Simulation summary

According to r2SCAN+rVV10, GaMe3 adsorbed on α-quartz SiO2(0001) with 9.7 geminal silanols per nm² (coverage 0.70 per nm², intact) has a minimum Ga-O distance between adsorbate Ga and surface O of 2.23 Å and a largest Δr(Ga–C) upon adsorption of 0.039 Å.
At the ωB97X-D3(BJ) level, the reactant complex of the gas-phase reaction CH3C(O)OH + Si(OCH3)(OSiH3)3 → CH3OH + Si(OSiH3)3(OC(O)(CH3)) (singlet; second reactant: a molecular model of a methoxy group; surface modeled: silica) shows a Si-O internuclear distance for the bond formed in going from reactants to products of 3.19 Å and a Mayer bond order for the silicon–oxygen bond established in the course of the reaction of 0.04.
According to r2SCAN, the Hf_Si–Mg_Si center in beta-Si3N4 (charge 0, C1 symmetry, atom: the defect's Mg, with 4 N as neighbours) has an ωE (stiffest axis, all other atoms clamped) of 525 cm⁻¹, a middle principal Einstein frequency of the atom with the rest of the lattice held fixed of 460 cm⁻¹ and an Einstein wavenumber along the softest principal axis (all other atoms fixed) of 347 cm⁻¹.
According to r2SCAN+rVV10, a shorted capacitor of tetragonal (P4mm) BaTiO3 (001) between Rh(001) electrodes (16 cation planes thick, ending in TiO2 below and BaO above, fcc Rh strained to fit the film, abrupt single-domain model, polarized toward the top interface) (remark: the same calculation in HSE06 missed its lab check) has a Schottky barrier for electrons ΦBn (P away from the contact) of 0.44 eV, a conduction-band offset from the electrode Fermi level (P toward the interface) of 0.79 eV, a φBp at the interface where P points from the electrode into the film of 1.79 eV and a Φp (P pointing toward the interface) of 1.44 eV.
At the r2SCAN-D4//ωB97X-D3(BJ) level, the pre-reaction complex of the gas-phase silylation RuF5 + Si2H6 → Ru(SiH3)F4 + SiH3F (quartet) (remark: not checked against measurements) shows an enthalpy relative to the separated reactants at 298 K of -85.5 kJ/mol.
According to B2GP-PLYP-D3(BJ)//ωB97X-D3(BJ), the gas-phase dissociation As(OEt) → As + OEt (remark: not checked against measurements; a structure keeps a stray imaginary mode) has a BDE at 0 K of 2.74 eV.
At the r2SCAN+rVV10 level, the reaction Si2H6(g) → SiH3* + SiH3* (dissociative adsorption; SiH3 goes to the Si atom and SiH3 to the Ge atom) at the two atoms of one dimer (bare Si and bare Ge) on H-terminated Si0.75Ge0.25(001)-(2×1) apart from the reaction site, pseudomorphically strained to Si (−1.0%) (2.36 nm² cell) (remark: one random arrangement of the alloy) shows a Si-Si internuclear distance across the new bond in the optimized product structure of 2.33 Å and a Si-Ge internuclear distance across the new bond in the optimized product structure of 2.37 Å.
According to r2SCAN+rVV10, a shorted metal-ferroelectric-metal structure of Pca2_1 Hf0.5Zr0.5O2(001) with Mo(110) as top and bottom electrodes (8 cation planes thick, ordered alloy, bcc Mo strained to fit the film, abrupt single-domain model, polarization counted from cubic fluorite, with 1/6 O removed for each outermost cation at its top interface, polarized toward the top interface, at the interface that the polarization points toward) (remark: not checked against measurements; the film reconstructed here) has a 2D density of Hf(film)···Mo(electrode) close contacts of 15.1 per nm², a shortest Hf(film)–Mo(electrode) distance of 2.78 Å and an average Hf(film)–Mo(electrode) bond length of 3.29 Å.
At the HSE06 on r2SCAN geometries level, a Ga atom (bonded to 4 O; 2.45 Å from the defect) at interstitial H (charge -1; as a hydroxyl; nearest metals Zn at 2.3 Å, Ga at 2.5 Å, In at 2.5 Å, Zn at 2.7 Å and Ga at 2.8 Å) in amorphous 4:1:1 indium-gallium-zinc oxide (remark: such values missed their lab check; a learned potential made the glass; it may ionize in a larger cell; metals trap two of the electrons, and in HSE06 such forms are almost never as stable as charge +1; the sign means little, as η is near 1) shows a NQCC C_Q for Ga-71 of -14.8 MHz.
At the r2SCAN-D4/SMD//B3LYP-D4 level, the aqueous oxidation of the Ge-Si bond of GeH(SiH3)(OH)-SiH3 (a cluster model of SiGe) by HO2⁻ (3 further explicit waters, etchant at 1 mol/L, multistep oxidation) (remark: this method missed its lab check) shows a free energy of the pre-reaction complex with respect to the isolated reactants at 25 °C of 17.3 kJ/mol, a Gibbs free energy of the intermediate (bond intact) relative to the separated reactants at 25 °C of 2.5 kJ/mol, a Gibbs energy of the second transition state relative to the separated reactants (Ge-O forms, Ge-Si breaks and O-O breaks, 25 °C) of 0.7 kJ/mol and a G_rel of the product complex (25 °C, reference: infinitely separated reactants) of -447.3 kJ/mol.
According to r2SCAN+rVV10//rev-vdW-DF2, MoO2Cl* dissociation to MoO2* + Cl* at the (321) surface of molybdenum (remark: the same calculation in rev-vdW-DF2 missed its lab check) has a transition-state energy relative to the adsorbed reactant of 0.10 eV.
According to optB88-vdW//PBE0-D3(BJ), the gas-phase reaction Al(CH3)ClI → Al(CH3)Cl + I (remark: not checked against measurements) has a ΔH_298K of reaction of 324.6 kJ/mol.
According to HSE06 on r2SCAN+rVV10 geometries, Hf0.5Zr0.5O2:(Sc,Nb) in the polar Pca2₁ phase, on 12.5% and 12.5% of cation sites respectively (stress-free, one quasi-random Hf12Zr12Sc4Nb4O64 cell, uniform polarization reversal with oxygen crossing the cation planes, through Pbcm) (remark: not checked against measurements) has a polarization switching barrier of 160.5 meV per formula unit.
According to r2SCAN, an O atom (bonded to 2 Ga and 1 Zn at 1.83 to 1.96 Å) in amorphous InGaZnO4 (defect-free, quenched sample 8) (remark: such values missed their lab check; a learned potential made the glass) has a ¹⁷O quadrupolar coupling constant C_Q of 4.55 MHz and an EFG asymmetry parameter η of 0.49.
According to ωB97M-V//ωB97X-D3(BJ), e + TaF5(C2H4) → C2H4 + TaF5+ + 2e (dissociative ionization, gas phase) (remark: not checked against measurements) has a thermochemical threshold Eth(0 K) of 13.82 eV.
According to HSE06 ΔSCF on r2SCAN+rVV10 geometries, an O atom (in C2H7OSi; bonded to H and Si, and to Al of the surface) of reacted SiMe3(OH) (split into C2H7OSi (on Al and O) and CH3 (on Al)) on bare α-Al2O3(0001) (coverage 0.73 per nm²) (remark: its lab check passed, but had no case like this; other products may be lower) has an O 1s BE (vs. E_vac of the adsorbate-free surface, one-point calibration to experiment) of 539.18 eV and an O 1s BE shift from the substrate signal of 3.94 eV.
At the DD-PBE0 level, F on O's site in amorphous In-Ga-Zn oxide (In:Ga:Zn = 2:1:3) (at an O site originally bonded to Zn at 1.98 Å, Zn at 2.02 Å, In at 2.07 Å, In at 2.23 Å, Fermi level at the conduction band minimum, against ½F2 and ½O2) (remark: a learned potential made the glass; not checked against measurements; one site in one model; includes a lasting rearrangement of the glass) shows a formation energy in charge state -1 of 1.56 eV.
At the r2SCAN-D4//ωB97X-D3(BJ) level, gaseous SnMe3(CH2Ph) (name: (benzyl)trimethyltin) (remark: not checked against measurements) shows a first vertical ionization energy of 7.74 eV and an adiabatic ionisation energy of 7.23 eV.
At the r2SCAN-D4//ωB97X-D3(BJ) level, the gas-phase dissociation InHMeCl → InMeCl + H (remark: not checked against measurements) shows a BDE at 0 K of 2.76 eV.
At the rev-vdW-DF2 on r2SCAN+rVV10 geometries level, one Pd atom on defect-free freestanding single-layer 1T-TiS2 (remark: the same calculation in r2SCAN+rVV10 missed its lab check) shows an adsorption energy at the most stable site, relative to the isolated atom (positive = bound) of 3.41 eV and a penetration transition-state energy vs. free atom of -1.20 eV.
At the a mean-field microkinetic model on RPBE//rev-vdW-DF2 (worse than guessing on published processes) level, Rh thermal ALD on Rh(111) (precursor: RhCp(1,3-butadiene), reactant: O2) (doses: 10 Pa for 2 s then 100 Pa for 10 s, with 5 s purges) (remark: this model missed its lab check; the precursor already loosens a ligand as it lands; the model has no sink for the precursor's carbon, so any that stays limits growth; self-limited growth, with solid C favoured) shows a net GPC (Rh, 200 °C) of 0.69 atoms/nm².
At the r2SCAN+rVV10 level, polar orthorhombic (Pca21) Hf0.5Zr0.5O2 with Sc on 6.25% of the cation sites and compensating vacancies on 1.56% of the O sites ((001) film at -1% biaxial strain, one quasi-random Hf15Zr15Sc2O63 cell, single domain, axis 1 the long one and 3 along the polarization as counted from fluorite) (remark: not checked against measurements) shows a stiffness coefficient C11 of 415 GPa, a stiffness coefficient C22 of 401 GPa, a stiffness coefficient C33 of 409 GPa, a stiffness coefficient C23 of 141 GPa, a stiffness coefficient C13 of 130 GPa and a stiffness coefficient C12 of 177 GPa.
At the RPBE on rescaled rev-vdW-DF2 geometries level, substitutional Zn at the Al site 4.3 Å below the Al/Rh-terminated RhAl(110) surface (remark: the same calculation in rev-vdW-DF2 missed its lab check on pure metals) shows an energy to replace one aluminum atom with zinc using the elemental solids as reservoirs of 1.09 eV.
At the HSE06 ΔSCF on r2SCAN geometries level, an In atom (with a share of the trapped electrons; neighbours O at 2.12, 2.14, 2.30 and 2.37 Å; nearest metal In at 2.87 Å; 1.69 Å from the defect) at an O vacancy holding one H (charge -1; as H on metal; the missing O was bonded to 2 In and 2 Zn; nearest metals In at 1.3 Å, In at 1.7 Å, In at 2.8 Å, Zn at 3.8 Å and Ga at 3.8 Å) in amorphous 3:1:2 indium-gallium-zinc oxide (remark: not checked against measurements; a learned potential made the glass; metals trap two of the electrons, and in HSE06 such forms are almost never as stable as charge +1; without the cell's charged background, about 0.2 eV higher per unit of positive charge) shows a ΔEB(In 3d) with respect to the pristine-film In average of -0.38 eV.
At the r2SCAN+rVV10 level, a free-standing (001) film of 6 cation layers cut from antipolar orthorhombic (Pbca) ZrO2 (indexed on a 10.1 × 5.3 × 5.1 Å cell, at +3% biaxial strain, bare) (remark: not checked against measurements) shows a ⟨d_bond⟩ in cation layer 1 from the surface (both faces averaged) of 2.048 Å, a ⟨d_bond⟩ in cation layer 2 from the surface (both faces averaged) of 2.163 Å and a ⟨d_bond⟩ in cation layer 3 from the surface (both faces averaged) of 2.176 Å.
According to r2SCAN, a Ga atom (bonded to 4 O; 3.80 Å from the defect) at interstitial H (charge -1; as H on metal; nearest metals Ga at 1.7 Å, Ga at 1.8 Å, Ga at 2.6 Å, Ga at 3.2 Å and Ga at 3.4 Å) in amorphous Ga2O3 (remark: such values missed their lab check; a learned potential made the glass; usually not the lowest form at this charge) has a NQCC C_Q for Ga-71 of -20.0 MHz and an EFG asymmetry parameter η of 0.28.
According to LDA, 1L CuInP2S6 (CuInP2S6 structure type) (at +1% biaxial strain, relaxed from a polar start, dipole pointing up) (remark: not checked against measurements) has a unit-cell parameter of 6.045 Å, a thickness between the outermost atomic planes of 3.31 Å, a 2D sheet polarization normal to the plane (positive toward the top) of 3.580 pC/m, a voltage of the top-side vacuum with respect to the bottom-side vacuum of 0.404 V and a mean in-plane 2D stress (positive if tensile) of 0.95 N/m.
According to PBEsol, a-ScSi (melt-quenched) (remark: a learned potential made the glass) has a density of states at the Fermi energy N(EF) of 0.66 states/(eV atom) and an energy above the Cmcm crystal of 0.271 eV/atom.
At the LDA level, the Ruddlesden–Popper (RP) compound Sr2HfO4 (stress-free, space group P42/ncm, the ideal Ruddlesden-Popper cell's axes a ≤ b) (remark: the same calculation in PBEsol on the r2SCAN+rVV10 structure missed its lab check) shows an optical relative permittivity parallel to a of 4.12, an electronic dielectric constant ε∞ along b of 4.12 and an ε∞ (E ∥ c) of 4.09.
According to HISS, Ga on Hf's site in HfZrO4 (Pc) (net spin 2 μB at charge +1 and 1 μB at charge 0, in a metastable form at charge 0) (remark: the same atoms are lower as another defect; the host also self-traps holes; such barriers missed their lab check, and real ones can be far lower) has a classical hole-capture energy barrier from the crossing of the configuration-coordinate curves, initial charge 0 of 0.01 eV and a Marcus barrier for valence-band hole capture by the 0 charge state of 0.01 eV.
According to transition-state theory on HSE06-D3(BJ)//r2SCAN+rVV10, the reaction AlCl3(g) → AlCl2* + Cl* (dissociative adsorption; AlCl2 goes to the N atom and Cl to the Ga atom) at two top atoms that surface each other across a trough (bare Ga and bare N) on clean GaN(10-10) (1.32 nm² cell) (remark: r2SCAN+rVV10 missed its lab check on barriers) has a log10 of the surface reaction rate constant in s⁻¹, starting from the adsorbed state, at 700 °C of 11.0, a log10 of the surface reaction rate constant in s⁻¹, starting from the adsorbed state, at 900 °C of 11.2 and a log10 of the surface reaction rate constant in s⁻¹, starting from the adsorbed state, at 1100 °C of 11.4.
At the HSE06 level, a Ga dangling bond (backed by three As) with added H near the interface of Al2O3 on In0.5Ga0.5As(110) (0.8 Å into the In0.5Ga0.5As from interface 2, the lower (110) face of In0.5Ga0.5As against Al2O3) (remark: one site in one model; a lower structure may be missing; not checked against measurements) shows a binding energy (positive if bound) relative to interstitial H 8.0 Å into the In0.5Ga0.5As (Fermi level at the VBM of In0.5Ga0.5As) of 0.22 eV, a binding energy (positive if bound) relative to interstitial H 8.0 Å into the In0.5Ga0.5As (Fermi level at mid-gap of In0.5Ga0.5As) of 0.74 eV and a binding energy (positive if bound) relative to interstitial H 8.0 Å into the In0.5Ga0.5As (Fermi level at the CBM of In0.5Ga0.5As) of 1.26 eV.